Computed values

Formula & System & Method & Remark & Result \\
\hline
a-GaZnO (Ga:Zn = 1:5) & 9 O atoms (those within 4 Å of the defect) at interstitial H (charge -1; as H on metal; nearest metals Zn at 1.6 Å, Zn at 1.6 Å, Zn at 2.8 Å, Zn at 2.9 Å and Zn at 3.2 Å) & DFT (r2SCAN) & not checked against measurements; a learned potential made the glass; usually not the lowest form at this charge; includes a lasting rearrangement of the glass; without the cell's charged background, about 0.2 eV higher per unit of positive charge & mean initial-state ΔEB(O 1s) relative to the same atoms with no defect -0.14 eV \\
a-InZnO (In:Zn = 5:1) & 12 O atoms (those within 4 Å of the defect) at an O vacancy holding one H (charge -1; as H on metal; the missing O was bonded to 3 In; nearest metals In at 1.7 Å, In at 2.0 Å, In at 2.3 Å, In at 2.9 Å and Zn at 3.4 Å) & DFT (r2SCAN) & not checked against measurements; a learned potential made the glass; the structure isn't a minimum in HSE06; it may ionize in a larger cell; metals trap two of the electrons, and in HSE06 such forms are almost never as stable as charge +1; without the cell's charged background, about 0.2 eV higher per unit of positive charge & mean initial-state ΔEB(O 1s) relative to the same atoms with no defect -0.12 eV \\
amorphous In-Ga-Zn-O (In:Ga:Zn = 1:1:2) & 10 non-hydroxyl O atoms (those within 4 Å of the defect) at interstitial H (charge -1; as a hydroxyl; nearest metals Ga at 2.3 Å, Zn at 2.5 Å, Ga at 2.5 Å, Ga at 2.8 Å and Zn at 3.0 Å) & DFT (r2SCAN) & not checked against measurements; a learned potential made the glass; metals trap two of the electrons, and in HSE06 such forms are almost never as stable as charge +1; includes a lasting rearrangement of the glass; without the cell's charged background, about 0.2 eV higher per unit of positive charge & mean initial-state ΔEB(O 1s) relative to the same atoms with no defect -0.27 eV \\
a-InGaO (In:Ga = 1:1) & 14 O atoms (those within 4 Å of the defect) at an O vacancy holding one H (charge +1; as H on metal; the missing O was bonded to 1 In and 2 Ga; nearest metals Ga at 1.6 Å, In at 2.1 Å, Ga at 2.1 Å, In at 3.5 Å and Ga at 3.7 Å) & DFT (r2SCAN) & not checked against measurements; a learned potential made the glass; without the cell's charged background, about 0.2 eV higher per unit of positive charge & mean initial-state ΔEB(O 1s) relative to the same atoms with no defect 0.24 eV \\
a-InZnO (In:Zn = 1:1) & 12 non-hydroxyl O atoms (those within 4 Å of the defect) at interstitial H (charge +1; as a hydroxyl; nearest metals Zn at 2.5 Å, Zn at 2.5 Å, In at 2.7 Å, In at 3.0 Å and In at 3.0 Å) & DFT (r2SCAN) & not checked against measurements; a learned potential made the glass; without the cell's charged background, about 0.2 eV higher per unit of positive charge & mean initial-state ΔEB(O 1s) relative to the same atoms with no defect 0.04 eV \\
amorphous In-Ga oxide (In:Ga = 3:1) & 12 O atoms (those within 4 Å of the defect) at interstitial H (charge -1; as H on metal; nearest metals In at 1.8 Å, In at 1.9 Å, In at 3.0 Å, In at 3.1 Å and In at 3.1 Å) & DFT (r2SCAN) & not checked against measurements; a learned potential made the glass; usually not the lowest form at this charge; without the cell's charged background, about 0.2 eV higher per unit of positive charge & mean initial-state ΔEB(O 1s) relative to the same atoms with no defect -0.21 eV \\
a-InGaO (In:Ga = 2:1) & 14 non-hydroxyl O atoms (those within 4 Å of the defect) at interstitial H (charge +1; as a hydroxyl; nearest metals In at 2.5 Å, In at 2.6 Å, In at 2.8 Å, Ga at 2.8 Å and In at 3.1 Å) & DFT (r2SCAN) & not checked against measurements; a learned potential made the glass; without the cell's charged background, about 0.2 eV higher per unit of positive charge & mean initial-state ΔEB(O 1s) relative to the same atoms with no defect 0.16 eV \\
amorphous In2O3 (a-In2O3) & 10 non-hydroxyl O atoms (those within 4 Å of the defect) at interstitial H (charge -1; as a hydroxyl; nearest metals In at 2.5 Å, In at 2.6 Å, In at 2.7 Å, In at 2.9 Å and In at 3.0 Å) & DFT (r2SCAN) & not checked against measurements; a learned potential made the glass; it may ionize in a larger cell; metals trap two of the electrons, and in HSE06 such forms are almost never as stable as charge +1; without the cell's charged background, about 0.2 eV higher per unit of positive charge & mean initial-state ΔEB(O 1s) relative to the same atoms with no defect -0.09 eV \\
amorphous In-Ga-Zn-O (In:Ga:Zn = 2:3:1) & 11 O atoms (those within 4 Å of the defect) at an O vacancy holding one H (charge +1; as H on metal; the missing O was bonded to 3 In; nearest metals In at 2.0 Å, In at 2.1 Å, In at 2.4 Å, Ga at 3.1 Å and Zn at 3.3 Å) & DFT (r2SCAN) & not checked against measurements; a learned potential made the glass; without the cell's charged background, about 0.2 eV higher per unit of positive charge & mean initial-state ΔEB(O 1s) relative to the same atoms with no defect 0.12 eV \\
a-InGaO (In:Ga = 1:5) & 108 O atoms, defect-free, quenched sample 7 & DFT (r2SCAN) & not checked against measurements; a learned potential made the glass & mean O 1s core-level binding-energy shift in the initial-state approximation for the 55 sites bonded to 3 Ga, with respect to the mean of all O sites -0.03 eV; mean O 1s core-level binding-energy shift in the initial-state approximation for the 4 sites bonded to 4 Ga, with respect to the mean of all O sites 0.09 eV; mean O 1s core-level binding-energy shift in the initial-state approximation for the 6 sites coordinated by 2 In and 1 Ga, referenced to the mean of all O sites -0.27 eV; mean O 1s core-level binding-energy shift in the initial-state approximation for the 5 sites coordinated by 2 In and 2 Ga, referenced to the mean of all O sites 0.10 eV; mean O 1s core-level binding-energy shift in the initial-state approximation for the 28 sites coordinated by 1 In and 2 Ga, referenced to the mean of all O sites -0.03 eV; mean O 1s core-level binding-energy shift in the initial-state approximation for the 8 sites coordinated by 1 In and 3 Ga, referenced to the mean of all O sites 0.27 eV \\
amorphous In-Ga-Zn-O (In:Ga:Zn = 1:1:4) & 12 O atoms (those within 4 Å of the defect) at an O vacancy (charge +2; the missing O was bonded to 1 Ga and 3 Zn; nearest metals Ga at 1.8 Å, Zn at 2.0 Å, Zn at 2.3 Å, Zn at 2.5 Å and Ga at 2.9 Å) & DFT (r2SCAN) & not checked against measurements; a learned potential made the glass; without the cell's charged background, about 0.2 eV higher per unit of positive charge & mean initial-state ΔEB(O 1s) relative to the same atoms with no defect 0.45 eV \\
a-InZnO (In:Zn = 1:3) & 16 O atoms (those within 4 Å of the defect) at an O vacancy holding one H (charge -1; as H on metal; the missing O was bonded to 1 In and 3 Zn; nearest metals Zn at 1.9 Å, Zn at 2.1 Å, Zn at 2.1 Å, In at 2.2 Å and Zn at 3.1 Å) & DFT (r2SCAN) & not checked against measurements; a learned potential made the glass; it may ionize in a larger cell; metals trap two of the electrons, and in HSE06 such forms are almost never as stable as charge +1; without the cell's charged background, about 0.2 eV higher per unit of positive charge & mean initial-state ΔEB(O 1s) relative to the same atoms with no defect -0.02 eV \\
amorphous In-Ga-Zn-O (In:Ga:Zn = 5:1:3) & 96 O atoms, defect-free, quenched sample 6 & DFT (r2SCAN) & not checked against measurements; a learned potential made the glass & mean O 1s core-level binding-energy shift in the initial-state approximation for the 3 sites coordinated by 2 In and 1 Ga, referenced to the mean of all O sites 0.09 eV; mean O 1s core-level binding-energy shift for the 4 sites with 2 In, 1 Ga and 1 Zn nearest neighbors (initial state, relative to the mean of all O sites) 0.17 eV; mean O 1s core-level binding-energy shift in the initial-state approximation for the 6 sites coordinated by 2 In and 1 Zn, referenced to the mean of all O sites -0.25 eV; mean O 1s core-level binding-energy shift in the initial-state approximation for the 16 sites coordinated by 2 In and 2 Zn, referenced to the mean of all O sites 0.02 eV; mean O 1s core-level binding-energy shift in the initial-state approximation for the 7 sites bonded to 3 In, with respect to the mean of all O sites -0.35 eV; mean O 1s core-level binding-energy shift in the initial-state approximation for the 6 sites coordinated by 3 In and 1 Ga, referenced to the mean of all O sites 0.06 eV \\
amorphous In-Ga-Zn-O (In:Ga:Zn = 1:4:1) & 102 O atoms, defect-free, quenched sample 5 & DFT (r2SCAN) & not checked against measurements; a learned potential made the glass & mean O 1s core-level binding-energy shift in the initial-state approximation for the 13 sites coordinated by 2 Ga and 1 Zn, referenced to the mean of all O sites -0.24 eV; mean O 1s core-level binding-energy shift in the initial-state approximation for the 4 sites coordinated by 2 Ga and 2 Zn, referenced to the mean of all O sites 0.33 eV; mean O 1s core-level binding-energy shift in the initial-state approximation for the 21 sites bonded to 3 Ga, with respect to the mean of all O sites 0.23 eV; mean O 1s core-level binding-energy shift in the initial-state approximation for the 4 sites coordinated by 3 Ga and 1 Zn, referenced to the mean of all O sites 0.25 eV; mean O 1s core-level binding-energy shift in the initial-state approximation for the 3 sites coordinated by 1 Ga and 2 Zn, referenced to the mean of all O sites -0.65 eV; mean O 1s core-level binding-energy shift in the initial-state approximation for the 5 sites coordinated by 2 In and 1 Ga, referenced to the mean of all O sites -0.14 eV \\
amorphous In-Ga-Zn-O (In:Ga:Zn = 3:2:1) & 11 O atoms (those within 4 Å of the defect) at an O vacancy holding one H (charge -1; as H on metal; the missing O was bonded to 1 In and 2 Ga; nearest metals Ga at 1.8 Å, In at 2.4 Å, Ga at 2.8 Å, In at 3.4 Å and Ga at 3.5 Å) & DFT (r2SCAN) & not checked against measurements; a learned potential made the glass; it may ionize in a larger cell; metals trap two of the electrons, and in HSE06 such forms are almost never as stable as charge +1; without the cell's charged background, about 0.2 eV higher per unit of positive charge & mean initial-state ΔEB(O 1s) relative to the same atoms with no defect -0.06 eV \\
amorphous Ga-Zn oxide (Ga:Zn = 1:2) & 10 O atoms (those within 4 Å of the defect) at an O vacancy holding one H (charge +1; as H on metal; the missing O was bonded to 1 Ga and 2 Zn; nearest metals Ga at 1.8 Å, Zn at 1.9 Å, Zn at 2.4 Å, Zn at 3.3 Å and Zn at 3.4 Å) & DFT (r2SCAN) & not checked against measurements; a learned potential made the glass; without the cell's charged background, about 0.2 eV higher per unit of positive charge & mean initial-state ΔEB(O 1s) relative to the same atoms with no defect 0.24 eV \\